DFT results

Task: estimate the SevenNet-0 (machine-learned potential) result for Pb4Hf2ZrSnO12 in Amm2 (remark: doubtful: the cell and its end members may not have kept one structure).
Answer: alloy formation enthalpy from the Pmm2 parent compounds Pb2HfZrO6 and Pb2HfSnO6 -7.428 meV atom⁻¹